Simulation summary

Q: What does r2SCAN+rVV10 give for the reaction Mo(cht)(CO)3 → Mo(cht)(CO)2* + CO* (Mo(cht)(CO)3 = tricarbonyl(cycloheptatriene)molybdenum) at a full inhibitor layer of butanal (bound by butanal → C4H7O* + ½ H2; 5.9 per nm²) on bare Mo(110) (1.54 nm² cell) (remark: not checked against measurements; from a constrained structure, not a true saddle)?
A: The TS energy relative to separated reactants is 4.19 eV, the ΔE‡ (from the adsorbed state) is 4.78 eV and the shift of the transition-state energy by the inhibitor, inhibited less uninhibited surface, each at its best site is 9.79 eV.

Q: What does optB88-vdW//r2SCAN+rVV10 give for the reaction O-H* + Ru(tmm)(CO)3 → O-Ru(CO)3(tmm·H)* (Ru(tmm)(CO)3 = tricarbonyl(trimethylenemethane)ruthenium) at a full inhibitor layer of (dimethylamino)trimethylsilane (bound by SiMe3(NMe2) + H* → SiC3H9* + C2H7N; 3.9 per nm²) on amorphous Ta2O5 film surface with an areal OH density of 4.7/nm² (surface cell area 1.27 nm²) (remark: not checked against measurements; a structure isn't fully relaxed; from a constrained structure, not a true saddle; one patch of a glass that a learned potential made; the slab has a lower form)?
A: The TS energy relative to separated reactants is 5.51 eV, the ΔE‡ (from the adsorbed state) is 6.23 eV and the shift of the transition-state energy by the inhibitor, inhibited less uninhibited surface, each at its best site is 5.44 eV.

Q: What does optB88-vdW//r2SCAN+rVV10 give for the reaction Ru(chd)(CO)3 → Ru(chd)(CO)2* + CO (Ru(chd)(CO)3 = tricarbonyl(1,3-cyclohexadiene)ruthenium) at a full inhibitor layer of butanal (bound by butanal → C4H8O*; 0.9 per nm²) on amorphous Si3N4 surface with 4.3 NH2 nm⁻² and 4.3 NH nm⁻² (surface cell area 1.16 nm²) (remark: not checked against measurements; an unconfirmed saddle; its edge-sharing tetrahedra may be unusually reactive; one patch of a glass that a learned potential made; the slab has a lower form)?
A: The TS energy relative to separated reactants is 0.51 eV, the ΔE‡ (from the adsorbed state) is 1.51 eV and the shift of the transition-state energy by the inhibitor, inhibited less uninhibited surface, each at its best site is -0.12 eV.

Task: estimate the optB88-vdW//r2SCAN+rVV10 result for the reaction O-H* + HfCpCl3 → O-HfCl3* + CpH (HfCpCl3 = trichloro(cyclopentadienyl)hafnium) on amorphous Al2O3 film surface with an areal OH density of 7.2/nm² (surface cell area 1.11 nm²) (remark: r2SCAN+rVV10 missed its lab check on barriers; a higher saddle may lie on the way; one patch of a glass that a learned potential made; other bonds change too; the slab has a lower form).
Answer: TS energy relative to separated reactants -0.72 eV

Task: estimate the r2SCAN+rVV10 result for the reaction HfCp(NMe2)3 → C11H22HfN3* + H* (by C-H scission; HfCp(NMe2)3 = (cyclopentadienyl)tris(dimethylamido)hafnium) at a full inhibitor layer of hexanethiol (bound by HexSH → C6H13S* + ½ H2; 6.1 per nm²) on clean W(110) surface (surface cell area 1.48 nm²) (remark: not checked against measurements; from a constrained structure, not a true saddle; other bonds change too; the inhibitors move aside, over an unknown barrier).
Answer: TS energy relative to separated reactants 10.93 eV, ΔE‡ (from the adsorbed state) 11.37 eV and shift of the transition-state energy by the inhibitor, inhibited less uninhibited surface, each at its best site 14.14 eV

Q: What does rev-vdW-DF2//r2SCAN+rVV10 give for the reaction Ru(tmm)(CO)3 → Ru(tmm)(CO)2* + CO* (Ru(tmm)(CO)3 = tricarbonyl(trimethylenemethane)ruthenium) at a full inhibitor layer of 1-hexyne (bound by BuCCH → C6H9* + ½ H2; 5.6 per nm²) on clean TiN(100) (surface cell area 1.78 nm²) (remark: not checked against measurements; a higher saddle may lie on the way; a spectator ligand has slipped on or left its metal; an unconfirmed saddle; the inhibitors move aside, over an unknown barrier)?
A: The TS energy relative to separated reactants is 2.56 eV and the shift of the transition-state energy by the inhibitor, inhibited less uninhibited surface, each at its best site is 2.85 eV.

Q: What does r2SCAN+rVV10 give for the reaction [I]* + HfCl4 → Cl* + [I]HfCl3 at a full inhibitor layer of iodoethane (bound by EtI → C2H5* + I*; 2.7 per nm²) on clean Cu(111) surface (surface cell area 1.48 nm²) (remark: not checked against measurements; from a constrained structure, not a true saddle; the products lie above the transition state; the top may be a constrained point on the way into the layer)?
A: The TS energy relative to separated reactants is -0.28 eV.

Q: What does rev-vdW-DF2 on r2SCAN+rVV10 geometries give for the reaction Si-O + HCl → Si-Cl + H-O of one molecule with one Si-O bond in Si27C18O45H54 model of porous organosilicate glass (SiCOH) with two methyls for every three silicon atoms (representative scissile bond of 1.62 Å, attacked Si center bearing 3 O and 1 C, departing O 2-fold coordinated by Si with a bond angle of 141°) (remark: barely checked against measurements; the glass is a bond-switching model; probably about 0.2 eV too low, to judge by coupled cluster on molecules)?
A: The saddle-point energy (isolated molecule + pristine glass taken as zero) is 1.09 eV and the reaction barrier measured from the molecule's most stable state beside the bond is 1.43 eV.

Q: What does rev-vdW-DF2//r2SCAN+rVV10 give for the reaction MoCl5 → MoCl4* + Cl* at a full inhibitor layer of aniline (bound by aniline → C6H6N* + H*; 4.5 per nm²) on bare C54 TiSi2(001) surface (surface cell area 1.57 nm²) (remark: not checked against measurements; from a constrained structure, not a true saddle; its electronic state is in doubt; other bonds change too; the inhibitors move aside, over an unknown barrier; the slab has a lower form; the top may be a constrained point on the way into the layer)?
A: The TS energy relative to separated reactants is 1.70 eV and the shift of the transition-state energy by the inhibitor, inhibited less uninhibited surface, each at its best site is 8.50 eV.

Q: What does r2SCAN+rVV10 give for the reaction [C4H9S]* + RuCp2 → C5H5* + [C4H9S]Ru(C5H5) (RuCp2 = bis(cyclopentadienyl)ruthenium) at a full inhibitor layer of butanethiol (bound by BuSH → C4H9S* + ½ H2; 5.7 per nm²), less one molecule per cell, on bare Ru(0001) (1.57 nm² cell) (remark: not checked against measurements; includes a rearrangement of the surface; the top may be a constrained point on the way into the layer)?
A: The TS energy relative to separated reactants is 2.31 eV.

Task: estimate the r2SCAN+rVV10 result for the reaction O-H* + HfCl4 → O-HfCl3* + HCl at a full inhibitor layer of 2,2,6,6-tetramethyl-3,5-heptanedione (enol) (bound by Hthd + OH* → C11H19O2* + H2O; 1.7 per nm²) on amorphous HfO2 with 6.7 OH per nm² (1.19 nm² cell) (remark: not checked against measurements; a surface atom is drawn up, over an unknown barrier; an unconfirmed saddle; one patch of a glass that a learned potential made).
Answer: TS energy relative to separated reactants 0.60 eV, ΔE‡ (from the adsorbed state) 1.03 eV and shift of the transition-state energy by the inhibitor, inhibited less uninhibited surface, each at its best site 2.24 eV

Q: What does HSE06-D3(BJ)//r2SCAN+rVV10 give for the reaction O-H* + MoCl5 → O-MoCl4* + HCl at a full inhibitor layer of aniline (bound by aniline + OH* → C6H6N* + H2O; 2.3 per nm²) on hydroxylated ZrO2(-111) in the monoclinic phase, with 4.5 bridging OH/nm² (surface cell area 1.33 nm²) (remark: not checked against measurements; from a constrained structure, not a true saddle)?
A: The TS energy relative to separated reactants is -1.41 eV, the ΔE‡ (from the adsorbed state) is 1.27 eV and the shift of the transition-state energy by the inhibitor, inhibited less uninhibited surface, each at its best site is 1.03 eV.

Q: What does r2SCAN+rVV10 give for the reaction [C5H8O2]H* + RuO4 → [C5H8O2]ORuO2(OH)* at a full inhibitor layer of pivalic acid (bound by tBuCOOH + OH* → C5H9O2* + H2O; 2.8 per nm²), less one molecule per cell, on amorphous SiO2 film surface with an areal OH density of 4.1/nm² (surface cell area 1.45 nm²) (remark: not checked against measurements; one patch of a glass that a learned potential made; the slab has a lower form)?
A: The TS energy relative to separated reactants is 0.82 eV, the ΔE‡ (from the adsorbed state) is 1.38 eV and the ΔE_r for forming the adsorbed products from the non-interacting reactants is -1.40 eV.

Task: estimate the r2SCAN+rVV10 result for the reaction C=C + HF → C(F)-CH of one molecule with one C=C bond in a-C:H with a hydrogen content of 36 at.% (simulation cell C96H54) (at one 1.34 Å bond picked for a low transition state, with the attacked C bonded to 3 C, and the double bond's other C to 1 H and 2 C at angles of 116° and 128° to the bond) (remark: barely checked against measurements; the glass is a bond-switching model; probably about 0.2 eV too low, to judge by coupled cluster on molecules).
Answer: saddle-point energy (isolated molecule + pristine glass taken as zero) 0.49 eV and reaction barrier measured from the molecule's most stable state beside the bond 0.92 eV

Q: What does rev-vdW-DF2//r2SCAN+rVV10 give for the etch step (*Ge)2(*SiCl)SiCl + Cl(g) → (*Ge)2SiCl2 + *SiCl• (Cl• breaking the Si-Si dimer bond; Ge in place of two of the site's Si neighbours) on Si(100)(2×1)-Cl, one Cl atop each dimer atom (1.18 nm² supercell) (remark: r2SCAN+rVV10 missed its lab check on barriers; its electronic state is in doubt; other bonds change too; semilocal DFT tends to lower or remove radicals' barriers; the etchant has already bound at the start; the path was followed in a higher electronic state; the saddle may be that of another motion; without the halogen atom's spin-orbit coupling)?
A: The TS energy relative to separated reactants is -1.32 eV.

Q: What does PBE0-D3(BJ) on r2SCAN+rVV10 geometries give for the reaction Si-O + H2 → Si-H + H-O of one molecule with one Si-O bond in PSG with a 1:8 P:Si atomic ratio (modeled as Si32P4O74) (site-averaged over 3 representative bonds) (remark: barely checked against measurements; the glass is a bond-switching model; probably about 0.2 eV too low, to judge by coupled cluster on molecules)?
A: The saddle-point energy (isolated molecule + pristine glass taken as zero) is 2.68 eV and the reaction barrier measured from the molecule's most stable state beside the bond is 2.69 eV.